Crystal  Space group  Functional  Remark  E_form [eV per atom]
LiK2F6  P-62m  DFT-r2SCAN  -  -1.73
tetragonal Cu2BeGeO4  I-4, No. 82  DFT (LDA)  doubtful: it includes the strain energy of another functional's geometry  -1.59
HgB4O7  Cmcm  DFT-PBEsol  -  -2.11
monoclinic PbK2Ge2Te4  C2/m, No. 12  DFT-PBEsol  -  -0.46
orthorhombic Ga2FeCe  Cmcm, No. 63  optB86b-vdW  doubtful: it includes the strain energy of another functional's geometry  -0.38
hexagonal SnAlRu3Y  P63/mmc, No. 194  MACE-MPA-0 (machine-learned potential)  -  -0.25
SrTe3  P-421m  r²SCAN+D3(BJ)  -  -0.95
tetragonal Ni3Co5  I-4m2, No. 119  MACE-MPA-0 (machine-learned potential)  -  0.00
orthorhombic AlCuPt2  Pmmm, No. 47  RPA@r²SCAN  -  -0.72
tetragonal Ni4Al3  I4/mmm, No. 139  DFT-PBEsol  -  -0.41
trigonal Nb2SrO6  P-31m, No. 162  vdW-DF2  doubtful: it includes the strain energy of another functional's geometry  -3.15
hexagonal InFeLa3S7  P63, No. 173  DFT-r2SCAN  not the ground state; doubtful: the run may have ended in a false, metastable or unconverged electronic or spin state  -1.83